Computed values

Compound & Space group & Method & Result \\
\hline
BaOs2B2 & I4/mmm, no. 139 & DFT (PBE) & density ρ 9.64 g cm⁻³; formation energy with respect to competing phases 18 meV per atom; cohesive energy per atom 6.42 eV/atom; DOS at EF 0.77 per eV per atom \\
BaNi2Ge2O8 & P-1, no. 2 & r2SCAN+U & cell volume per atom 13.0 Å³/atom \\
Mg2Co3O5 & P-1, no. 2 & r2SCAN+U & total magnetic moment per atom 0.60 μ_B/atom \\
LiCuF4 & I41md & r2SCAN meta-GGA & total magnetic moment per atom 0.00 μ_B/atom \\